DFT results

B1 magnesium selenide by r2SCAN with independent particles and HSE06's gap, at 589 nm -> birefringence at 589 nm, if that lies below the direct gap 0.000, refractive index at 589 nm, if that lies below the direct gap 2.55